Crystal; Theory; Remark; low-frequency dielectric constant
amorphous Si3C2 (2.569 g/cc); r2SCAN meta-GGA; a learned potential made the glass; 14.709
amorphous As19P15Sb10Te56; r2SCAN meta-GGA; a learned potential made the glass; 28.877
amorphous Ge42Te35Se23; r2SCAN meta-GGA; a learned potential made the glass; 17.972
amorphous Se-Ge-Sb (28 at.% Ge and 10 at.% Sb, balance Se); r2SCAN meta-GGA; a learned potential made the glass; 14.347
amorphous silicon aluminum boron barium oxide (Al/(Si+Al+B+Ba) = 0.3, B/(Si+Al+B+Ba) = 0.1, Ba/(Si+Al+B+Ba) = 0.08); r2SCAN meta-GGA; a learned potential made the glass; 5.769
amorphous SiBaON (33.3 at.% Si, 8.9 at.% Ba, 22.6 at.% O and 35.3 at.% N); r2SCAN meta-GGA; a learned potential made the glass; 9.335
amorphous hafnium tantalum germanium oxide (Ta/(Hf+Ta+Ge) = 0.18, Ge/(Hf+Ta+Ge) = 0.08); r2SCAN meta-GGA; a learned potential made the glass; 18.074
amorphous Si59Al41 oxide; r2SCAN meta-GGA; a learned potential made the glass; 4.637
amorphous AlSiON (24.5 at.% Al, 15.7 at.% Si, 43 at.% O and 16.7 at.% N); r2SCAN meta-GGA; a learned potential made the glass; 8.234
amorphous As-Se-Ge (35 at.% Se and 27 at.% Ge, balance As); r2SCAN meta-GGA; a learned potential made the glass; 12.856
amorphous silicon phosphorus strontium oxide (P/(Si+P+Sr) = 0.21, Sr/(Si+P+Sr) = 0.1); r2SCAN meta-GGA; a learned potential made the glass; 4.813
amorphous lanthanum titanium oxide (Ti/(La+Ti) = 0.49); r2SCAN meta-GGA; a learned potential made the glass; 23.775